We ran SevenNet-l3i5 (machine-learned potential) on NiTi₇Si₈ (Cm, monoclinic) and found that its energy of formation is -0.68 eV/atom.
When FeAuK₂H₆ (P4/mmm, tetragonal) is calculated with DFT (PBE), the energy of formation is -0.02 eV/atom.
When Y3CuAg2Mg3 (Amm2) is calculated with PET-OMAD-S (machine-learned potential), the energy of formation is -0.08 eV/atom.
We ran WC on WMoZr₂Si₈ (C222, orthorhombic) (remark: doubtful: it includes the strain energy of another functional's geometry) and found that its energy of formation is -0.49 eV/atom.
When CuNiSeTe (Pmm2) is calculated with r2SCAN meta-GGA (remark: doubtful: it includes the strain energy of another functional's geometry), the energy of formation is -0.12 eV/atom.
We ran DFT (PBEsol) on Ti₂ZrTaSi₄ (Pmmm, orthorhombic) and found that its energy of formation is -0.51 eV/atom.
When Sb₂S₃ (R3̄m, rhombohedral) is calculated with PBE+D3(BJ), the energy of formation is -0.34 eV/atom. Measurements on Sb2S3 (amorphous) find a formation enthalpy of -35.2 kcal/mol (298 K, orange form).
When PtPdSbAs (P3m1, trigonal) is calculated with PET-OMAD-S (machine-learned potential), the energy of formation is -0.33 eV/atom.
We ran DFT (PBE) on In4AuAlAs5P (Cm) and found that its energy of formation is -0.16 eV/atom.
When Ge₂ZrSiO₆ (Pmm2, orthorhombic) is calculated with r2SCAN meta-GGA, the energy of formation is -2.15 eV/atom.
We ran r2SCAN meta-GGA on PbCsCl₃ (Pnma, orthorhombic) (remark: doubtful: it includes the strain energy of another functional's geometry) and found that its energy of formation is -1.77 eV/atom.
We ran MACE-MPA-0+D3(BJ) (machine-learned potential) on Bi₂Sb₂STe₅ (C2/m, monoclinic) and found that its energy of formation is -0.22 eV/atom.
We ran r2SCAN meta-GGA on Ti₂W₃Si₄ (C2/m, monoclinic) and found that its energy of formation is -0.19 eV/atom.
When MgPb₅S₄Se₂ (Amm2, orthorhombic) is calculated with rev-vdW-DF2, the energy of formation is -0.65 eV/atom.
When Nb₅P₆ (P6₃/mcm, hexagonal) is calculated with DFT (PBEsol) (remark: doubtful: it includes the strain energy of another functional's geometry), the energy of formation is -0.74 eV/atom.
When GeZrO₄ (P2₁/m, monoclinic) is calculated with r2SCAN meta-GGA (remark: doubtful: it includes the strain energy of another functional's geometry), the energy of formation is -2.71 eV/atom.